Relaxed structures from a DFT study of atomic H adsorbed on Ru(0001) precovered with 9.8 H per nm²

They can include metastable forms and reference structures, such as a clean host or a free molecule. Learned potentials proposed many of the starting structures, and made any amorphous part.

A slab (H11Ru64), relaxed in rev-vdW-DF2 with the first 32 atoms held:
75
Lattice="10.8425 0 0 -5.4212 9.3898 0 0 0 20" pbc="T T F"
Ru 0 1.565 6
Ru 2.711 1.565 6
Ru 5.421 1.565 6
Ru 8.132 1.565 6
Ru -1.355 3.912 6
Ru 1.355 3.912 6
Ru 4.066 3.912 6
Ru 6.777 3.912 6
Ru -2.711 6.26 6
Ru 0 6.26 6
Ru 2.711 6.26 6
Ru 5.421 6.26 6
Ru -4.066 8.607 6
Ru -1.355 8.607 6
Ru 1.355 8.607 6
Ru 4.066 8.607 6
Ru 1.355 0.783 8.138
Ru 4.066 0.783 8.138
Ru 6.777 0.783 8.138
Ru 9.487 0.783 8.138
Ru 0 3.13 8.138
Ru 2.711 3.13 8.138
Ru 5.421 3.13 8.138
Ru 8.132 3.13 8.138
Ru -1.355 5.477 8.138
Ru 1.355 5.477 8.138
Ru 4.066 5.477 8.138
Ru 6.777 5.477 8.138
Ru -2.711 7.825 8.138
Ru 0 7.825 8.138
Ru 2.711 7.825 8.138
Ru 5.421 7.825 8.138
Ru 2.718 6.256 10.249
Ru 1.36 8.603 10.248
Ru 4.072 8.601 10.248
Ru 0.003 1.557 10.251
Ru 2.715 1.56 10.269
Ru 5.428 1.557 10.251
Ru 8.136 1.555 10.273
Ru -1.353 3.909 10.272
Ru 1.362 3.911 10.252
Ru 4.069 3.91 10.252
Ru 6.78 3.905 10.271
Ru -2.704 6.257 10.271
Ru 0.009 6.259 10.273
Ru 5.424 6.257 10.273
Ru -4.064 8.603 10.252
Ru -1.346 8.602 10.251
Ru 1.353 0.782 12.338
Ru 4.077 0.775 12.336
Ru 0.02 3.118 12.344
Ru 2.709 3.131 12.338
Ru 5.411 3.116 12.346
Ru -2.704 7.84 12.346
Ru 6.745 0.782 12.354
Ru 9.531 0.777 12.351
Ru 8.13 3.128 12.387
Ru 1.38 5.438 12.351
Ru 4.052 5.447 12.355
Ru -1.354 5.479 12.387
Ru 6.785 5.472 12.386
Ru 2.719 7.82 12.376
Ru -0.017 7.852 12.354
Ru 5.442 7.854 12.354
H 2.719 1.558 13.406
H -1.312 2.314 13.411
H 6.736 2.313 13.426
H -2.704 4.689 13.438
H 0.051 4.673 13.416
H 5.383 4.674 13.414
H 1.375 7.049 13.384
H -4.068 7.085 13.414
H -1.347 7.095 13.427
H 4.047 7.053 13.397
H 2.715 9.368 13.385

A slab (H11Ru64), relaxed in rev-vdW-DF2 with the first 32 atoms held:
75
Lattice="10.8425 0 0 -5.4212 9.3898 0 0 0 20" pbc="T T F"
Ru 0 1.565 6
Ru 2.711 1.565 6
Ru 5.421 1.565 6
Ru 8.132 1.565 6
Ru -1.355 3.912 6
Ru 1.355 3.912 6
Ru 4.066 3.912 6
Ru 6.777 3.912 6
Ru -2.711 6.26 6
Ru 0 6.26 6
Ru 2.711 6.26 6
Ru 5.421 6.26 6
Ru -4.066 8.607 6
Ru -1.355 8.607 6
Ru 1.355 8.607 6
Ru 4.066 8.607 6
Ru 1.355 0.783 8.138
Ru 4.066 0.783 8.138
Ru 6.777 0.783 8.138
Ru 9.487 0.783 8.138
Ru 0 3.13 8.138
Ru 2.711 3.13 8.138
Ru 5.421 3.13 8.138
Ru 8.132 3.13 8.138
Ru -1.355 5.477 8.138
Ru 1.355 5.477 8.138
Ru 4.066 5.477 8.138
Ru 6.777 5.477 8.138
Ru -2.711 7.825 8.138
Ru 0 7.825 8.138
Ru 2.711 7.825 8.138
Ru 5.421 7.825 8.138
Ru 0.006 1.565 10.241
Ru 4.073 3.911 10.249
Ru -4.057 8.605 10.246
Ru 2.714 1.563 10.268
Ru 5.425 1.562 10.255
Ru 8.139 1.561 10.26
Ru -1.352 3.912 10.251
Ru 1.36 3.906 10.268
Ru 6.782 3.908 10.277
Ru -2.706 6.258 10.255
Ru 0.009 6.259 10.265
Ru 2.713 6.261 10.251
Ru 5.424 6.258 10.267
Ru -1.35 8.604 10.271
Ru 1.359 8.604 10.257
Ru 4.076 8.608 10.268
Ru 1.344 0.769 12.349
Ru 9.505 0.792 12.328
Ru -0.002 3.116 12.349
Ru 2.736 3.141 12.333
Ru 5.448 7.83 12.332
Ru 4.066 0.801 12.357
Ru 6.783 0.802 12.379
Ru 5.39 3.126 12.354
Ru 8.152 3.116 12.353
Ru -1.365 5.473 12.378
Ru 1.374 5.462 12.354
Ru 4.064 5.458 12.35
Ru 6.773 5.495 12.356
Ru -2.739 7.818 12.353
Ru 0.001 7.821 12.383
Ru 2.734 7.82 12.381
H 2.666 0.004 13.411
H 5.431 0.011 13.414
H 8.154 0.011 13.406
H 1.336 2.334 13.397
H 6.782 2.339 13.414
H -2.688 4.695 13.417
H 0.003 4.673 13.402
H 5.383 4.694 13.42
H -1.367 7.038 13.411
H 1.381 7.034 13.412
H 4.074 7.048 13.406

A slab (H11Ru64), relaxed in rev-vdW-DF2 with the first 32 atoms held:
75
Lattice="10.8425 0 0 -5.4212 9.3898 0 0 0 20" pbc="T T F"
Ru 0 1.565 6
Ru 2.711 1.565 6
Ru 5.421 1.565 6
Ru 8.132 1.565 6
Ru -1.355 3.912 6
Ru 1.355 3.912 6
Ru 4.066 3.912 6
Ru 6.777 3.912 6
Ru -2.711 6.26 6
Ru 0 6.26 6
Ru 2.711 6.26 6
Ru 5.421 6.26 6
Ru -4.066 8.607 6
Ru -1.355 8.607 6
Ru 1.355 8.607 6
Ru 4.066 8.607 6
Ru 1.355 0.783 8.138
Ru 4.066 0.783 8.138
Ru 6.777 0.783 8.138
Ru 9.487 0.783 8.138
Ru 0 3.13 8.138
Ru 2.711 3.13 8.138
Ru 5.421 3.13 8.138
Ru 8.132 3.13 8.138
Ru -1.355 5.477 8.138
Ru 1.355 5.477 8.138
Ru 4.066 5.477 8.138
Ru 6.777 5.477 8.138
Ru -2.711 7.825 8.138
Ru 0 7.825 8.138
Ru 2.711 7.825 8.138
Ru 5.421 7.825 8.138
Ru 0.007 1.558 10.247
Ru -1.345 8.603 10.25
Ru 1.364 8.601 10.248
Ru 2.716 1.554 10.261
Ru 5.428 1.558 10.251
Ru 8.137 1.556 10.268
Ru -1.35 3.911 10.267
Ru 1.359 3.91 10.264
Ru 4.068 3.913 10.257
Ru 6.779 3.909 10.273
Ru -2.704 6.26 10.269
Ru 0.01 6.261 10.266
Ru 2.717 6.256 10.26
Ru 5.427 6.26 10.267
Ru -4.062 8.605 10.252
Ru 4.071 8.607 10.259
Ru 1.347 0.784 12.335
Ru 4.075 0.778 12.333
Ru 9.526 0.803 12.33
Ru -0.011 3.103 12.325
Ru 5.421 3.116 12.345
Ru -2.702 7.84 12.347
Ru 6.765 0.786 12.351
Ru 2.711 3.106 12.351
Ru 8.147 3.118 12.355
Ru 1.361 5.446 12.384
Ru -1.354 5.453 12.386
Ru 4.073 5.452 12.382
Ru 6.781 5.469 12.385
Ru -0.012 7.85 12.35
Ru 2.719 7.839 12.383
Ru 5.436 7.848 12.352
H 8.139 0.003 13.398
H 2.711 1.545 13.424
H 6.754 2.304 13.421
H -2.691 4.687 13.431
H 0.01 4.675 13.422
H 2.712 4.674 13.432
H 5.411 4.684 13.427
H -4.056 7.093 13.411
H -1.35 7.093 13.413
H 1.357 7.059 13.39
H 4.068 7.064 13.4

A slab (H11Ru64), relaxed in rev-vdW-DF2 with the first 32 atoms held:
75
Lattice="10.8425 0 0 -5.4212 9.3898 0 0 0 20" pbc="T T F"
Ru 0 1.565 6
Ru 2.711 1.565 6
Ru 5.421 1.565 6
Ru 8.132 1.565 6
Ru -1.355 3.912 6
Ru 1.355 3.912 6
Ru 4.066 3.912 6
Ru 6.777 3.912 6
Ru -2.711 6.26 6
Ru 0 6.26 6
Ru 2.711 6.26 6
Ru 5.421 6.26 6
Ru -4.066 8.607 6
Ru -1.355 8.607 6
Ru 1.355 8.607 6
Ru 4.066 8.607 6
Ru 1.355 0.783 8.138
Ru 4.066 0.783 8.138
Ru 6.777 0.783 8.138
Ru 9.487 0.783 8.138
Ru 0 3.13 8.138
Ru 2.711 3.13 8.138
Ru 5.421 3.13 8.138
Ru 8.132 3.13 8.138
Ru -1.355 5.477 8.138
Ru 1.355 5.477 8.138
Ru 4.066 5.477 8.138
Ru 6.777 5.477 8.138
Ru -2.711 7.825 8.138
Ru 0 7.825 8.138
Ru 2.711 7.825 8.138
Ru 5.421 7.825 8.138
Ru 6.788 3.908 10.241
Ru 0.003 6.254 10.248
Ru 5.428 6.26 10.241
Ru 0.008 1.564 10.262
Ru 2.713 1.564 10.261
Ru 5.428 1.565 10.259
Ru 8.139 1.561 10.253
Ru -1.351 3.908 10.274
Ru 1.361 3.912 10.266
Ru 4.077 3.911 10.269
Ru -2.709 6.253 10.259
Ru 2.719 6.252 10.255
Ru -4.062 8.603 10.272
Ru -1.35 8.604 10.262
Ru 1.36 8.604 10.273
Ru 4.07 8.603 10.258
Ru 5.448 3.133 12.327
Ru 4.073 5.494 12.328
Ru 6.767 5.462 12.346
Ru 0 7.803 12.332
Ru 2.711 7.798 12.332
Ru 1.357 0.776 12.384
Ru 4.085 0.768 12.381
Ru 6.778 0.777 12.355
Ru 9.482 0.77 12.38
Ru 0.007 3.13 12.385
Ru 2.733 3.144 12.384
Ru 8.104 3.122 12.354
Ru -1.339 5.506 12.356
Ru 1.362 5.516 12.353
Ru -2.686 7.815 12.356
Ru 5.408 7.806 12.352
H 9.468 2.346 13.405
H 1.367 2.352 13.422
H 4.097 2.364 13.409
H 0.002 4.73 13.413
H 2.732 4.736 13.412
H 8.09 4.692 13.401
H 6.756 6.996 13.4
H -2.694 9.375 13.418
H 0.006 9.387 13.421
H 2.715 9.382 13.412
H 5.405 9.369 13.417

A slab (H11Ru64), relaxed in rev-vdW-DF2 with the first 32 atoms held:
75
Lattice="10.8425 0 0 -5.4212 9.3898 0 0 0 20" pbc="T T F"
Ru 0 1.565 6
Ru 2.711 1.565 6
Ru 5.421 1.565 6
Ru 8.132 1.565 6
Ru -1.355 3.912 6
Ru 1.355 3.912 6
Ru 4.066 3.912 6
Ru 6.777 3.912 6
Ru -2.711 6.26 6
Ru 0 6.26 6
Ru 2.711 6.26 6
Ru 5.421 6.26 6
Ru -4.066 8.607 6
Ru -1.355 8.607 6
Ru 1.355 8.607 6
Ru 4.066 8.607 6
Ru 1.355 0.783 8.138
Ru 4.066 0.783 8.138
Ru 6.777 0.783 8.138
Ru 9.487 0.783 8.138
Ru 0 3.13 8.138
Ru 2.711 3.13 8.138
Ru 5.421 3.13 8.138
Ru 8.132 3.13 8.138
Ru -1.355 5.477 8.138
Ru 1.355 5.477 8.138
Ru 4.066 5.477 8.138
Ru 6.777 5.477 8.138
Ru -2.711 7.825 8.138
Ru 0 7.825 8.138
Ru 2.711 7.825 8.138
Ru 5.421 7.825 8.138
Ru 2.71 1.559 10.249
Ru -4.061 8.607 10.244
Ru 0.005 1.558 10.252
Ru 5.427 1.555 10.25
Ru 8.138 1.56 10.262
Ru -1.351 3.909 10.273
Ru 1.364 3.914 10.258
Ru 4.07 3.909 10.263
Ru 6.782 3.908 10.267
Ru -2.701 6.259 10.264
Ru 0.005 6.259 10.264
Ru 2.715 6.258 10.258
Ru 5.424 6.26 10.261
Ru -1.35 8.601 10.266
Ru 1.362 8.607 10.265
Ru 4.073 8.598 10.26
Ru 1.354 0.768 12.329
Ru 4.068 0.797 12.349
Ru 9.504 0.783 12.348
Ru 0.01 3.116 12.344
Ru 5.442 3.111 12.327
Ru 6.783 5.47 12.35
Ru -2.736 7.821 12.328
Ru 5.457 7.841 12.326
Ru 6.763 0.818 12.355
Ru 2.714 3.111 12.351
Ru 8.112 3.117 12.359
Ru -1.372 5.481 12.388
Ru 1.358 5.451 12.379
Ru 4.083 5.459 12.383
Ru -0.012 7.837 12.385
Ru 2.731 7.833 12.384
H 5.403 0.029 13.43
H 8.151 0.01 13.402
H 2.707 1.544 13.432
H -1.321 2.308 13.413
H 0.016 4.68 13.414
H 2.715 4.674 13.425
H 5.42 4.695 13.419
H 8.12 4.702 13.427
H 1.363 7.04 13.399
H -1.373 7.06 13.418
H 4.094 7.052 13.401
